First-principles data

[RPBE on rescaled rev-vdW-DF2 geometries] N diffusion into the Co/Si-terminated CoSi(100) surface, N coverage 5.1 nm⁻² (4 per cell), least strongly bound atom, lowest-energy subsurface site at depth ≤ 2.15 Å → lowest-energy site at depth 2.15–4.3 Å, others stay on the surface (remark: not checked against measurements; magnetic, but relaxed without spin; the saddle leads to a state with another adatom moved): overall activation energy (no ZPE) = 2.52 eV
[r2SCAN+rVV10 on rescaled rev-vdW-DF2 geometries] H diffusion into the Ru(10-11) surface, H coverage 10.6 nm⁻² (7 per cell), least strongly bound atom, lowest-energy subsurface site at depth ≤ 2.15 Å → lowest-energy site at depth 2.15–4.3 Å, others stay on the surface (remark: not checked against measurements): overall activation energy (no ZPE) = 0.72 eV
[ωB97M-V//r2SCAN+rVV10] fluorinated β-phase Ga2O3(010) with 11.6 F per square nanometre, ligand transfer F* + TiCl4 → Cl* + TiFCl3, which hands Cl to a top Ga atom (originally bonded to 3 F and 2 O), A = 1.37 nm² per surface cell (remark: r2SCAN+rVV10 missed its lab check on barriers; a higher saddle may lie on the way; a lower path may exist; a more strongly bound state lies off this path; the saddle may be that of another motion; the surface is metastable, as it has a lower form): effective barrier including desorption, defined as the largest rise from any state to a later state = 1.27 eV
[rev-vdW-DF2] H diffusion into the Mo(100) surface, H coverage 10.1 nm⁻² (8 per cell), least strongly bound atom, lowest-energy subsurface site at depth ≤ 2.15 Å → lowest-energy site at depth 2.15–4.3 Å, others stay on the surface (remark: not checked against measurements): overall activation energy (no ZPE) = 0.32 eV, barrier zero-point correction ΔZPE = -0.02 eV, frequency factor at 300 °C = 9.9e+12 s⁻¹
[BEEF-vdW on rescaled rev-vdW-DF2 geometries] S out-diffusion at the Nb(110) surface, 1.6 S/nm², most stable site at 2.15–4.3 Å depth → most stable site at depth ≤ 2.15 Å (remark: not checked against measurements): overall activation energy (no ZPE) = 1.60 eV
[RPBE//r2SCAN+rVV10] six-coordinate site of α-AlF3(01-12), ligand transfer F* + Zn(CH3)2 → CH3* + ZnF(CH3), which hands CH3 to a top Al atom (originally bonded to 6 F), A = 1.92 nm² per surface cell (remark: r2SCAN+rVV10 missed its lab check on barriers; a higher saddle may lie on the way; a lower path may exist; a more strongly bound state lies off this path; the barrier may be largely the molecule's release from another site; the saddle may be that of another motion): effective barrier including desorption, defined as the largest rise from any state to a later state = 2.00 eV
[HSE06-D3(BJ)//r2SCAN+rVV10] hydroxylated MgO(111), with 13.1 bridging OH per nm², reaction O-H* + O-Mg(OH)* → (O)2Mg* + H2O (condensation; following O-H* + MgCp2 → O-Mg(C5H5)* + CpH and then O-Mg(C5H5)* + H2O → O-Mg(OH)* + CpH; the grafted Mg is bonded to one O and two OH of the surface), lateral cell size 0.91 nm² (remark: not checked against measurements; other bonds change too; the saddle may be that of another motion): overall barrier for reaction and desorption, taken as the largest uphill energy difference from any earlier to any later state = 2.38 eV
[rev-vdW-DF2//r2SCAN+rVV10] Ge(001)-2x1:H, reaction SiH3(g) + H* → SiH4(g) (abstraction by a radical) at a surface Ge atom, lateral cell area of 2.56 nm² (remark: r2SCAN+rVV10 missed its lab check on barriers; no saddle was found): energetic span of the reaction path, desorption included (largest rise from any state to a later one) = 0.22 eV
[r2SCAN+rVV10] amorphous HfO2 with an OH coverage of 6.7 nm⁻², etch step *Hf + *OH + HF(g) + NH3(g) → *Hf-F + H2O(g) + NH3(g) (HF turning OH into H2O, with NH3 as the proton's relay), A = 1.19 nm² per surface cell (remark: not checked against measurements; a better way to the gas may need less; a higher saddle may lie on the way; one patch of a glass that a learned potential made; the saddle covers only a later part of the step): effective barrier including desorption, defined as the largest rise from any state to a later state = 2.05 eV
[r2SCAN+rVV10 on rescaled rev-vdW-DF2 geometries] F out-diffusion at the Rh(100) surface, fluorine at 1.7 atoms/nm², subsurface-to-surface, from the lowest-energy site 2.15–4.3 Å deep to the lowest-energy surface site (remark: not checked against measurements; the saddle leads to a state with a displaced host atom): overall activation energy (no ZPE) = 0.03 eV
[BEEF-vdW on rescaled rev-vdW-DF2 geometries] O diffusion into the Pt(111) surface, O coverage 14.8 nm⁻² (7 per cell), least strongly bound atom, lowest-energy subsurface site at depth ≤ 2.15 Å → lowest-energy site at depth 2.15–4.3 Å, others stay on the surface (remark: not checked against measurements; a host atom moved far off its site; metastable, as a structure with a displaced host atom lies lower; the saddle leads to a state with a displaced host atom): overall activation energy (no ZPE) = 1.62 eV
[ωB97M-V//r2SCAN+rVV10] (0001) LaF3, ligand transfer F* + AlCl(CH3)2 → Cl* + AlF(CH3)2, which hands Cl to a top La atom (originally bonded to 9 F; already with 2 Cl in place of as many F), A = 1.33 nm² per surface cell (remark: r2SCAN+rVV10 missed its lab check on barriers; a higher saddle may lie on the way; a lower path may exist; a more strongly bound state lies off this path; the saddle may be that of another motion): effective barrier including desorption, defined as the largest rise from any state to a later state = 1.96 eV